{"formula": "KCaSb", "sg": "P4/nmm", "xc": "r²SCAN", "mean atomic volume [Å^3/atom]": 39}
{"formula": "K2Cu(CO3)2", "sg": "Fdd2", "xc": "r²SCAN", "net magnetic moment μ [μ_B/atom]": 0.1}
{"formula": "NiCuBeSi", "sg": "P4/nmm", "xc": "r²SCAN", "formation energy [eV per atom]": -0.3}
{"formula": "Cs2CaTiF6", "sg": "Fm-3m", "xc": "r²SCAN", "net magnetic moment μ [μ_B/atom]": 0.2}
{"formula": "Rh2O3", "sg": "C2/m", "xc": "r²SCAN", "high-frequency dielectric constant": 10.13, "wavenumber of the lowest optical phonon at the Γ point [cm^-1]": 143, "maximum phonon frequency ω_max at Γ (with NAC) [cm^-1]": 608}
{"formula": "RaCdSiTe4", "sg": "I-4", "xc": "HSE06+D3", "calculated minimum direct band gap [eV]": 1.07, "volumetric mass density [g cm⁻³]": 5.98, "energy relative to competing phases [meV atom⁻¹]": 14}
{"formula": "RuBr2Cl6", "sg": "P-1", "xc": "r²SCAN", "formation energy [eV per atom]": -0.4}
{"formula": "TlOCN", "sg": "Ima2", "xc": "r²SCAN", "mean atomic volume [Å^3/atom]": 18}